Simulation summary

We ran SevenNet-0 (machine-learned potential) on Bi3Y2LuO9 [P31m] and found that its speed of sound (shear waves, polycrystal) is 1.924 km/s and its Debye temperature from elastic constants is 264.3 K. When Sc2InGaO6 [R3, rhombohedral] is calculated with DFT-PBEsol, the speed of sound (shear waves, polycrystal) is 3.764 km/s and the Debye temperature from elastic constants is 558.5 K.